Calculated properties

* transition state of the first step in aqueous-phase Si-Ge cleavage of the SiGe model compound SiF3-Ge(SiH3)3 by H2O, 3 further explicit waters, in pure water, associative path; at this point: Si-O forms and H transfer: ωB97M-V/SMD//B3LYP-D4 WBI of the Si–Ge bond to the leaving group 0.88, central Si atomic charge (IAO) 1.73 e, IAO-derived partial atomic charge on the Ge being displaced -0.38 e, Si-O Wiberg bond order (forming bond) 0.24